Calculated properties

1. YZr<sub>4</sub>N<sub>4</sub> (yttrium zirconium nitride) (I4/m, no. 87), neutral nitrogen vacancy: r²SCAN change of the net moment by a vacancy 0.00 μB
2. Sc-Ag-Zn compound Sc<sub>2</sub>Ag<sub>2</sub>Zn<sub>15</sub> (R-3m, no. 166), (0001) slab: r²SCAN (remark: on the ScZn3 side of (0001), next to Sc and Zn) energy of CH4's fragments side by side in r2SCAN -0.11 eV